Simulation summary

| crystal | space group | functional | ΔEf [eV per atom] |
|---|---|---|---|
| Cu2AlTlSe4 | I-4 | PBEsol | -0.39 |